DFT results

## trimolybdenum silicide (space group Pm-3n, cubic), V_Mo–N complex, N with 1 Si and 3 Mo neighbors
RPBE on rescaled r²SCAN geometries results
remark: not checked against measurements
ZPE-uncorrected E_bind(N_i–vacancy) with attraction taken as positive: 1.64 eV
E_b(N–vacancy) for interstitial N (positive = bound, incl. r²SCAN ZPE): 1.67 eV